First-principles data

4H-SiC (P63mc), vanadium (V, which isn't a vacancy) on Si's site next to interstitial C, 4H polytype, charge 0, spin 1/2, on the quasi-cubic site of Si, about Cs symmetry, nucleus: C with 1 C at 1.34 Å, 1 Si at 1.75 Å and 1 V at 1.87 Å, part of the defect, 1.87 Å from the atom with the most spin by r²SCAN on HSE06 geometries => N↑ − N↓ in the atom's Voronoi cell 0.181 electrons
ordered Hf₀.₅Zr₀.₅O₂ (Pc, monoclinic), interstitial H atom adjacent to Ta substituting for Hf, polar orthorhombic phase, Hf and Zr in alternate (001) planes, charge -1, spin 1/2, about C1 symmetry, nucleus: Ta with 1 H at 1.82 Å and 7 O at 2.01 to 2.75 Å, part of the defect and with the most spin by r²SCAN on HSE06 geometries => N↑ − N↓ in the atom's Voronoi cell 0.633 electrons
monoclinic ZrO2 (P21/c), C on O's site next to F on O's site, charge 0, spin 1/2, on the O site with 4 Zr at a mean 2.21 Å and the O site with 3 Zr at a mean 2.09 Å, about C1 symmetry, nucleus: F with 3 Zr at 2.12 to 2.35 Å, part of the defect, 2.64 Å from the atom with the most spin by PBEsol on HSE06 geometries (remark: this charge is never the stable one) => N↑ − N↓ in the atom's Voronoi cell 0.000 electrons
zinc blende GaP (F4̄3m, cubic), Mg substituting for Ga adjacent to Mg substituting for Ga, charge -1, spin 1/2, about C2v symmetry, nucleus: Ga with 4 P at 2.35 to 2.37 Å, 5.97 Å from the atom with the most spin, mean of 2 alike by HSE06 (remark: probably depends on the cell's size) => N↑ − N↓ in the atom's Voronoi cell 0.010 electrons, net s-electron spin within the atom's projector augmented-wave sphere -0.001 electrons, net p-electron spin within the atom's projector augmented-wave sphere 0.009 electrons, d-projected spin magnetization within the atom's PAW sphere 0.004 electrons
monoclinic HfO₂, Ti substituting for Hf adjacent to Sr substituting for Hf, charge -1, spin 1/2, about C1 symmetry, nucleus: Ti with 6 O at 1.84 to 2.17 Å, part of the defect, 2.85 Å from the atom with the most spin by DD-PBE0 on HSE06 geometries (remark: this charge is never the stable one) => N↑ − N↓ in the atom's Voronoi cell -0.017 electrons
zinc blende Si₀.₅Ge₀.₅ (F4̄3m, cubic), Mn substituting for Si, an ordered alloy, charge 0, spin 3/2, about C3v symmetry, nucleus: Ge with 4 Si at 2.40 to 2.41 Å, 6.05 Å from the atom with the most spin, mean of 6 alike by r²SCAN on HSE06 geometries (remark: may be spin-contaminated; sensitive to the k-mesh) => N↑ − N↓ in the atom's Voronoi cell -0.020 electrons
Si₂N₂O (Cmc2₁, orthorhombic), P substituting for Si adjacent to F substituting for O, charge +1, spin 1/2, about C1 symmetry, nucleus: P with 3 N at 1.64 to 1.65 Å, part of the defect and with the most spin by PBEsol on HSE06 geometries => N↑ − N↓ in the atom's Voronoi cell 0.500 electrons
diamond cubic Si (Fd3̄m, cubic), interstitial Co atom, charge 0, spin 1/2, about D3d symmetry, nucleus: Si with 1 Co at 2.33 Å and 4 Si at 2.33 to 2.43 Å, 2.33 Å from the atom with the most spin, mean of 6 alike by r²SCAN on HSE06 geometries (remark: not HSE06's ground state) => N↑ − N↓ in the atom's Voronoi cell -0.018 electrons
diamond-cubic Ge (Fd-3m), interstitial vanadium (V, which isn't a vacancy), at the measured lattice, charge +2, spin 3/2, about Td symmetry, nucleus: Ge with 4 Ge at 2.44 Å, 5.02 Å from the atom with the most spin, mean of 4 alike by r²SCAN on HSE06 geometries => N↑ − N↓ in the atom's Voronoi cell 0.013 electrons
cubic Y₂O₃ (Ia3̄, cubic), Hf substituting for Y adjacent to F substituting for O, charge -2, spin 1, on the Y site with 6 O at a mean 2.28 Å, about C1 symmetry, nucleus: F with 4 Y at 2.28 to 2.43 Å and 3 O at 2.56 to 2.61 Å, part of the defect, 4.16 Å from the atom with the most spin by HSE06 => N↑ − N↓ in the atom's Voronoi cell 0.023 electrons, net p-electron spin within the atom's projector augmented-wave sphere 0.002 electrons
beta-Si₃N₄, antisite Si on the N sublattice adjacent to Hf substituting for Si, charge -2, spin 1/2, on the N site with 3 Si at a mean 1.74 Å, about C1 symmetry, nucleus: Si with 3 N at 1.75 to 1.87 Å and 1 Si at 2.46 Å, 2.46 Å from the atom with the most spin by r²SCAN on HSE06 geometries => N↑ − N↓ in the atom's Voronoi cell 0.007 electrons
hexagonal La₂O₃, O self-interstitial adjacent to Al substituting for La, charge +1, spin 1/2, about C1 symmetry, nucleus: La with 8 O at 2.31 to 2.97 Å, 2.97 Å from the atom with the most spin by HSE06 => N↑ − N↓ in the atom's Voronoi cell -0.003 electrons, net p-electron spin within the atom's projector augmented-wave sphere -0.001 electrons, d-projected spin magnetization within the atom's PAW sphere -0.002 electrons
tetragonal rutile SnO₂, N substituting for O adjacent to N substituting for O, charge +2, spin 1, about C1 symmetry, nucleus: Sn with 4 O at 1.94 to 2.08 Å and 2 N at 2.12 to 2.41 Å, 2.12 Å from the atom with the most spin by PBEsol on HSE06 geometries => N↑ − N↓ in the atom's Voronoi cell 0.037 electrons
α-Al2O3 (R-3c), Rh on Al's site, charge -1, spin 1/2, about C1 symmetry, nucleus: Rh with 6 O at 2.03 to 2.21 Å, part of the defect and with the most spin by HSE06 => N↑ − N↓ in the atom's Voronoi cell 0.771 electrons, net s-electron spin within the atom's projector augmented-wave sphere 0.003 electrons, net p-electron spin within the atom's projector augmented-wave sphere -0.001 electrons, d-projected spin magnetization within the atom's PAW sphere 0.768 electrons
β-Ga₂O₃ (C2/m, monoclinic), Ti substituting for Ga adjacent to Ca substituting for Ga, charge +1, spin 1/2, on the Ga site with 6 O at a mean 2.00 Å and the Ga site with 6 O at a mean 2.00 Å, about C1 symmetry, nucleus: Ca with 6 O at 2.14 to 2.30 Å, part of the defect, 2.3 Å from the atom with the most spin by HSE06 => N↑ − N↓ in the atom's Voronoi cell -0.001 electrons, net s-electron spin within the atom's projector augmented-wave sphere -0.001 electrons, d-projected spin magnetization within the atom's PAW sphere -0.001 electrons
wurtzite GaN (P63mc), Mn on Ga's site next to Sc on Ga's site, charge -1, spin 5/2, about Cs symmetry, nucleus: Mn with 4 N at 2.06 to 2.08 Å, part of the defect and with the most spin by r²SCAN on HSE06 geometries => N↑ − N↓ in the atom's Voronoi cell 4.456 electrons
rutile TiO2 (P42/mnm), Ru on Ti's site, charge +2, spin 1, about C2 symmetry, nucleus: Ru with 6 O at 1.80 to 2.07 Å, part of the defect and with the most spin by HSE06 => N↑ − N↓ in the atom's Voronoi cell 1.385 electrons, net s-electron spin within the atom's projector augmented-wave sphere 0.005 electrons, net p-electron spin within the atom's projector augmented-wave sphere 0.003 electrons, d-projected spin magnetization within the atom's PAW sphere 1.377 electrons, f-projected spin magnetization within the atom's PAW sphere 0.001 electrons
wurtzite AlN, Mg substituting for Al adjacent to Hf substituting for Al, charge +1, spin 1/2, about Cs symmetry, nucleus: Hf with 5 N at 2.01 to 2.92 Å, part of the defect, 5.03 Å from the atom with the most spin by HSE06 => N↑ − N↓ in the atom's Voronoi cell 0.002 electrons, d-projected spin magnetization within the atom's PAW sphere 0.002 electrons